rev-vdW-DF2 predicts that atomic Cl adsorbed on Al-terminated θ-CuAl2(001) precovered with 9.6 Cl per nm² (1.46 nm² cell) (remark: this method missed its lab check on clean surfaces; the surface itself rearranges; an adsorbed state may be short-lived; the layer has a lower arrangement that the search missed; may include a further rebuilding of the surface) has a surface binding energy of the adsorbate, Eb (negative if bound) of -3.37 eV and a change in adsorption energy relative to the clean surface (positive = weaker binding) of 0.53 eV.
LDA gives F-doped anatase TiO2 with 4 F substituting for O and 1 titanium vacancy per 16 formula units (lowest arrangement found, stress-free, space group C2, the ideal anatase cell's axes a ≤ b) (remark: the same calculation in PBEsol on the r2SCAN+rVV10 structure missed its lab check) an ion-clamped dielectric constant in the a direction of 6.16, an ε^∞_bb of 6.16 and an ε^∞_cc of 5.75.
scalar-relativistic r2SCAN predicts that an isolated pair of neutral Pd and Ag atoms (lowest electronic state found) has an energy of the HOMO with the atoms 0.8 Å apart of -6.06 eV, an energy of the HOMO with the atoms 0.9 Å apart of -5.96 eV, an energy of the HOMO with the atoms 1 Å apart of -5.00 eV, an energy of the HOMO with the atoms 1.1 Å apart of -5.77 eV, an energy of the HOMO with the atoms 1.2 Å apart of -4.63 eV and an energy of the HOMO with the atoms 1.3 Å apart of -4.24 eV.
ωB97M-V with measured sublimation enthalpies predicts that the reaction RhCl(CO)2(g) + 1/6 Al(CH3)3(g) → Rh(s) + 1/6 AlCl3(g) + 1/2 CH3Cl(g) + 2 CO(g) (remark: this method missed its lab check) has a heat of reaction at 298 K (ΔH) of -1.12 eV.
a collision-limit estimate on CCSD(T)//PBE0-D3(BJ) predicts that the gas-phase reaction HfMe(OMe)3 → HfMe(OMe)2 + OMe (remark: not checked against measurements) has a log10 of an upper bound on the high-pressure rate constant in s⁻¹ at 200 °C of -38.2, a log10 of an upper bound on the high-pressure rate constant in s⁻¹ at 300 °C of -28.1 and a log10 of an upper bound on the high-pressure rate constant in s⁻¹ at 400 °C of -20.9.
PBEsol + transition-state theory with r2SCAN vibrations predicts that a surface vacancy in fcc Ir(311) (ideal cut) (remark: the same calculation in r2SCAN missed its lab check on pure metals' adatoms) has a log10 of the defect diffusivity perpendicular to [0-11] in cm²/s at 300 °C of -19.4, a lg(δD_s) for surface mass transport across [0-11] (δD_s in cm³/s, 100 °C) of -46.1, a lg(δD_s) for surface mass transport across [0-11] (δD_s in cm³/s, 300 °C) of -32.9 and a lg(δD_s) for surface mass transport across [0-11] (δD_s in cm³/s, 400 °C) of -29.3.
PBEsol + Boltzmann transport with a constant mean free path gives h-ScRuSi (r2SCAN structure) (remark: the same calculation in r2SCAN missed its lab check; the mean Hall coefficient's sign depends on the scattering that is assumed; so anisotropic that a polycrystal's value can lie far from the mean) an ordinary Hall coefficient R0 at 295 K in a weak field parallel to a (negative for electron-like carriers) of -1.23 ×10⁻¹⁰ m³/C, a weak-field ordinary Hall constant at 295 K for a c-axis field (positive if hole-like) of -34.9 ×10⁻¹⁰ m³/C and a direction-averaged initial slope dρ_H/dB of the ordinary Hall resistivity at 295 K (negative if electron-like) of -12.4 ×10⁻¹⁰ m³/C.
PBEsol predicts that P at the Σ17 (530)[001] symmetrical tilt grain boundary in body-centred cubic Mo (one solute atom per 0.87 nm²) (remark: only its sign in r2SCAN was checked against measurements) has a Rice-Wang change in work of separation per solute atom, solute at its most stable site on either fracture surface (negative if embrittling) of -1.41 eV.